Simulation summary

An In atom (bonded to 6 O at 2.05 to 2.33 Å) in amorphous oxide with a metal composition of In:Ga:Zn = 1:1:2 (sample 4, generated by quenching, no defect introduced) was studied in LAK on r2SCAN geometries (remark: such values missed their lab check, which had only other elements; a learned potential made the glass), where its ¹¹⁵In NQCC (C_Q) equals -277 MHz.

An In atom (bonded to 6 O; 2.61 Å from the defect) at interstitial H (charge +1; as a hydroxyl; nearest metals Zn at 2.5 Å, Ga at 2.6 Å, In at 2.6 Å, Zn at 2.9 Å and In at 3.1 Å) in amorphous InGaZnO₄ quenched at 270 K/ps was studied in HSE06 on r2SCAN geometries (remark: such values missed their lab check, which had only other elements; a learned potential made the glass), where its ¹¹⁵In NQCC (C_Q) equals -160 MHz.

Within LAK on r2SCAN geometries, an In atom (bonded to 5 O; 3.53 Å from the defect) at an O vacancy (charge +2; the missing O was bonded to 3 In and 1 Ga; nearest metals In at 2.2 Å, Ga at 2.3 Å, In at 2.3 Å, In at 2.8 Å and Ga at 3.1 Å) in amorphous In-Ga oxide (In:Ga = 3:1) (remark: such values missed their lab check, which had only other elements; a learned potential made the glass) is found to have a ¹¹⁵In NQCC (C_Q) of -335 MHz.

Within HSE06 on r2SCAN geometries, an In atom (bonded to 5 O at 2.04 to 2.18 Å) in amorphous oxide with a metal composition of In:Ga:Zn = 2:1:1 (sample 6, generated by quenching, no defect introduced) (remark: such values missed their lab check, which had only other elements; a learned potential made the glass) is found to have a ¹¹⁵In NQCC (C_Q) of 272 MHz.

An In atom (bonded to 5 O; to 6 O without the defect; 2.31 Å from the defect) at an O vacancy holding one H (charge +1; as H on metal; the missing O was bonded to 3 In and 1 Ga; nearest metals In at 2.0 Å, In at 2.2 Å, In at 2.3 Å, Ga at 2.8 Å and Zn at 3.2 Å) in amorphous In-Ga-Zn oxide (In:Ga:Zn = 3:1:2) was studied in HSE06 on r2SCAN geometries (remark: such values missed their lab check, which had only other elements; a learned potential made the glass), where its ¹¹⁵In NQCC (C_Q) equals -164 MHz.

An In atom (bonded to 5 O; 3.08 Å from the defect) at interstitial H (charge -1; as H on metal; nearest metals Zn at 1.7 Å, Zn at 1.7 Å, Ga at 2.8 Å, Zn at 3.0 Å and In at 3.1 Å) in amorphous oxide with a metal composition of In:Ga:Zn = 5:1:6 was studied in r2SCAN meta-GGA (remark: such values missed their lab check, which had only other elements; a learned potential made the glass; usually not the lowest form at this charge), where its ¹¹⁵In NQCC (C_Q) equals -199 MHz and its EFG asymmetry parameter η equals 0.68.

An In atom (bonded to 5 O; to 6 O without the defect; 2.35 Å from the defect) at an O vacancy (charge 0; the missing O was bonded to 4 In; nearest metals In at 2.0 Å, In at 2.0 Å, In at 2.4 Å, In at 2.7 Å and In at 4.0 Å) in amorphous In2O3 was studied in HSE06 on r2SCAN geometries (remark: such values missed their lab check, which had only other elements; a learned potential made the glass; it may ionize in a larger cell; the sign means little, as η is near 1), where its ¹¹⁵In NQCC (C_Q) equals 242 MHz.

Within LAK on r2SCAN geometries, an In atom (bonded to 5 O; 2.98 Å from the defect) at interstitial H (charge -1; as a hydroxyl; nearest metals Zn at 2.0 Å, In at 2.4 Å, In at 2.7 Å, In at 2.7 Å and In at 3.0 Å) in amorphous In-Zn oxide (In:Zn = 1:1) (remark: such values missed their lab check, which had only other elements; a learned potential made the glass; metals trap two of the electrons, and in HSE06 such forms are almost never as stable as charge +1) is found to have a ¹¹⁵In NQCC (C_Q) of 167 MHz.

An In atom (bonded to 5 O; 3.64 Å from the defect) at an O vacancy holding two H (charge +2; as one H on metal and a hydroxyl; the missing O was bonded to 3 In; nearest metals In at 1.8 Å, In at 2.3 Å, In at 2.3 Å, In at 3.2 Å and In at 3.6 Å) in amorphous oxide with a metal composition of In:Ga:Zn = 10:1:1 was studied in HSE06 on r2SCAN geometries (remark: such values missed their lab check, which had only other elements; a learned potential made the glass), where its ¹¹⁵In NQCC (C_Q) equals -245 MHz.

An In atom (bonded to 5 O; 3.45 Å from the defect) at an O vacancy holding one H (charge +1; as H on metal; the missing O was bonded to 1 In, 1 Ga and 1 Zn; nearest metals Ga at 2.0 Å, Zn at 2.3 Å, In at 2.7 Å, Zn at 3.3 Å and Zn at 3.5 Å) in amorphous In-Ga-Zn oxide (In:Ga:Zn = 1:3:6) was studied in LAK on r2SCAN geometries (remark: such values missed their lab check, which had only other elements; a learned potential made the glass; includes a lasting rearrangement of the glass), where its ¹¹⁵In NQCC (C_Q) equals 226 MHz.

An In atom (bonded to 5 O; to 6 O without the defect; 3.59 Å from the defect) at interstitial H (charge +1; as a hydroxyl; nearest metals In at 2.6 Å, In at 2.6 Å, Zn at 2.7 Å, Zn at 2.8 Å and Zn at 3.0 Å) in amorphous In-Zn mixed oxide with a molar In-to-Zn ratio of 2:1 was studied in HSE06 on r2SCAN geometries (remark: such values missed their lab check, which had only other elements; a learned potential made the glass; includes a lasting rearrangement of the glass), where its ¹¹⁵In NQCC (C_Q) equals -245 MHz.

Within LAK on r2SCAN geometries, an In atom (bonded to 5 O at 2.10 to 2.22 Å) in amorphous In-Ga-Zn oxide (In:Ga:Zn = 4:1:1) (defect-free, quenched sample 4) (remark: such values missed their lab check, which had only other elements; a learned potential made the glass) is found to have a ¹¹⁵In NQCC (C_Q) of 327 MHz.

Within HSE06 on r2SCAN geometries, an In atom (bonded to 5 O; 2.65 Å from the defect) at an O vacancy holding two H (charge 0; as two H on metals; the missing O was bonded to 1 In and 2 Ga; nearest metals Ga at 1.9 Å, Ga at 2.0 Å, In at 2.2 Å, In at 3.5 Å and Ga at 3.7 Å) in amorphous In-Ga mixed oxide with a molar In-to-Ga ratio of 1:1 (remark: such values missed their lab check, which had only other elements; a learned potential made the glass; the sign means little, as η is near 1) is found to have a ¹¹⁵In NQCC (C_Q) of 310 MHz.

An In atom (bonded to 6 O at 2.06 to 2.37 Å) in amorphous In-Ga-Zn oxide (In:Ga:Zn = 3:1:1) (defect-free, quenched sample 2) was studied in LAK on r2SCAN geometries (remark: such values missed their lab check, which had only other elements; a learned potential made the glass), where its ¹¹⁵In NQCC (C_Q) equals -299 MHz.

An In atom (bonded to 6 O; 3.54 Å from the defect) at an O vacancy (charge 0; the missing O was bonded to 2 In, 1 Ga and 1 Zn; nearest metals Ga at 1.6 Å, In at 1.7 Å, Zn at 2.1 Å, In at 2.5 Å and In at 3.5 Å) in amorphous oxide with a metal composition of In:Ga:Zn = 2:3:1 was studied in r2SCAN meta-GGA (remark: such values missed their lab check, which had only other elements; a learned potential made the glass), where its ¹¹⁵In NQCC (C_Q) equals 76 MHz and its EFG asymmetry parameter η equals 0.87.

An In atom (bonded to 5 O; 3.41 Å from the defect) at interstitial H (charge +1; as a hydroxyl; nearest metals In at 2.5 Å, Zn at 2.7 Å, In at 2.8 Å, Ga at 2.9 Å and In at 3.1 Å) in amorphous In-Ga-Zn oxide (In:Ga:Zn = 2:1:2) was studied in LAK on r2SCAN geometries (remark: such values missed their lab check, which had only other elements; a learned potential made the glass), where its ¹¹⁵In NQCC (C_Q) equals 179 MHz.